Simulation summary

According to GAM, La2Co2NiPt (Imm2) (remark: doubtful: it includes the strain energy of another functional's geometry) has a configurational energy relative to the ordered Pmma structure containing 0% unlike pairs of -28.05 meV/atom.